Simulation summary

Within DFT-r2SCAN, Ta3Nb2Ge (space group Cmmm) is found to have a volume per atom of 17.5 Å³/atom.
The (010) surface of SrCaO4 (space group C2/m) (7.1 Å thick) was studied in SevenNet-0+D3(BJ) (machine-learned potential), where its γ_surf equals 0.73 J/m2.
Within DFT-r2SCAN, a neutral zinc-on-copper antisite defect in Sr2CuZn2Sb3 (space group P6_3/mmc) (48-atom supercell) (remark: doubtful: the moment doesn't fit the electron count, so bands are partly filled on this k-mesh) is found to have a total spin moment ms of the cell of 0.556 μ_B and a largest atomic spin magnetic moment of 0.063 μ_B.
Within DFT-r2SCAN, neutral interstitial palladium in CaYPd5Si2 (space group P4/mmm) (36-atom supercell) is found to have a D(E) averaged from about 0.4 eV below to about 0.4 eV above EF of 0.406 states/eV per atom.